Simulation summary

Crystal & Space group & Case & Functional & Remark & Result \\
\hline
MgLa2NbO6 & R-3 & (11-20) surface, 11.4 Å film & SG4 & - & E_vac − E_VBM 3.23 eV \\
CsH4MnO2F4 & C2/c & - & DD-RSH-CAM & doubtful & calculated largest eigenvalue gap in the neighborhood of the Fermi level 9.003 eV \\
Ca2IrSn8 & P4/mmm & - & PBEsol & - & near-Fermi-level density of states (DOS, window half-width ≈ 0.4 eV) 0.397 states/eV per atom \\
Ba2TaN3 & C2/c, monoclinic & (001) face, 13.2 Å film & HSE12s & - & conduction band minimum below the vacuum level 1.31 eV \\
YB2C & Pbam, orthorhombic & phosphorus-for-boron substitution (next to 1 B and 2 C), 1 in 16 & r2SCAN+SOC & - & near-Fermi-level density of states (DOS, window half-width ≈ 0.4 eV) 0.211 states/eV per atom \\
ordered ReS0.5Se1.5 & P-1, triclinic & free-standing 2D crystal, 2 layers & MS0 & - & conduction band minimum below the vacuum level 3.99 eV \\
Zn4Si3GeO12 & Cm, monoclinic & - & PBEsol & doubtful & harmonic mean of the directional hole effective masses 3.766 m₀ \\
ScCu4P2 & R-3m, rhombohedral & (11-20) face, 3.9 Å film & MACE-MPA-0 (machine-learned potential) & - & specific surface energy 0.88 J/m² \\
MgPbSe2 & C2/m & - & r2SCAN & - & mean atomic volume 25.2 Å^3/atom \\
MgPt2Al & P4/mmm, tetragonal & (110) face, 4.1 Å film & r2SCAN & - & near-Fermi-level density of states (DOS, window half-width ≈ 0.2 eV) 0.426 states/eV per atom \\
MoPt2 & Immm, orthorhombic & (110) face, 13.5 Å film & r2SCAN & - & average nearest-neighbor distance ⟨d_NN⟩ 2.648 Å; film thickness t from the outermost nuclear positions 11.33 Å; shortest interatomic distance 2.524 Å \\
Sc5TiIn6 & Immm, orthorhombic & - & MACE-MPA-0 (machine-learned potential) & - & formation energy -0.38 eV/atom \\
Mo2S3Te & Cm & - & rev-vdW-DF2 & - & mean atomic volume 19.8 Å^3/atom \\
MgScNi & Cmcm & (001) surface, 9.4 Å film & HSEsol & - & calculated bandgap energy 0.00 eV \\
RbBS2 & - & (11-20)-oriented film, about 8 Å thick, with Cs for the outermost Rb & HSE06 & - & calculated bandgap energy 3.66 eV \\
Sc3NiAl3Si2 & P-62m, hexagonal & (10-10) face, 17.0 Å film & LDA & - & near-Fermi-level density of states (DOS, window half-width ≈ 0.2 eV) 0.422 states/eV per atom \\
Ti3Pt2NiGe3 & P3m1 & - & PBEsol & without LO-TO splitting & highest-frequency Γ mode without LO–TO splitting 308 cm⁻¹ \\
BaAu3Si & I4mm & (100) surface, 7.0 Å film & r2SCAN+SOC & - & calculated bandgap energy 0.00 eV \\
NbFeSe2 & P2_1/c, monoclinic & ruthenium-for-iron substitution, 1 in 8 & vdW-DF-cx & - & near-Fermi-level density of states (DOS, window half-width ≈ 0.4 eV) 0.571 states/eV per atom; near-E_F spin polarization -16.33 %; total spin moment per cell 13.4 Bohr magnetons; maximum site-projected spin moment 2.361 Bohr magnetons \\
Nb2Pd9Zn & P4/mmm, tetragonal & neutral vacant niobium site, 24-atom cell, from the pure elements & MACE-MPA-0 (machine-learned potential) & - & formation energy E_f 2.09 eV \\
CdInGaSiAs4 & I-4, tetragonal & - & PET-OMat-S (machine-learned potential) & - & mean atomic volume 25.7 Å^3/atom \\
TiTa3Co8 & P-4m2, tetragonal & niobium-for-tantalum substitution (next to 12 Co and 4 Ta), 1 in 6 & PBEsol & - & near-Fermi-level density of states (DOS, window half-width ≈ 0.4 eV) 1.411 states/eV per atom; near-E_F spin polarization -10.07 %; total spin moment per cell 4.666 Bohr magnetons; maximum site-projected spin moment 0.343 Bohr magnetons \\
CdHgSSe & Pmn2_1, orthorhombic & neutral mercury on the cadmium site, 32-atom cell, from the pure elements & BLYP & doubtful: it includes the strain energy of another functional's geometry & formation energy E_f 0.69 eV \\
ScCu2Si & Cmcm, orthorhombic & - & PET-MAD-S 1.6 (machine-learned potential) & - & mean atomic volume 14.5 Å^3/atom \\